Simulation summary

formula & system & theory & remark & result \\
\hline
amorphous In-Ga-Zn oxide (In:Ga:Zn = 3:1:2) & O atom (bonded to 1 In, 1 Ga and 1 Zn; to 1 In, 1 Ga and 2 Zn without the defect; 4.00 Å from the defect) at interstitial H (charge -1; as a hydroxyl; nearest metals Ga at 2.3 Å, Zn at 2.5 Å, In at 2.6 Å, In at 2.8 Å and Zn at 2.8 Å) & DFT (r2SCAN) & not checked against measurements; a learned potential made the glass; it may ionize in a larger cell; metals trap two of the electrons, and in HSE06 such forms are almost never as stable as charge +1; without the cell's charged background, about 0.2 eV higher per unit of positive charge; with the core hole its sign may differ & initial-state O 1s core-level binding energy shift relative to the O average in the defect-free film 0.03 eV; initial-state ΔBE(O 1s) vs. the same atom without the defect -0.23 eV \\
the reaction Al(C2H5)(MeCp)* → Al(MeCp)* + C2H5* on Al-terminated D023-ZrAl3(110) & - & harmonic transition-state theory on RPBE//rev-vdW-DF2 & - & decadic logarithm of the forward rate coefficient in s⁻¹ at 200 °C 10.8; decadic logarithm of the forward rate coefficient in s⁻¹ at 300 °C 11.1; decadic logarithm of the forward rate coefficient in s⁻¹ at 400 °C 11.4; base-10 logarithm of the per-site reverse rate constant in s⁻¹ at 300 °C and unit coverages 7.2 \\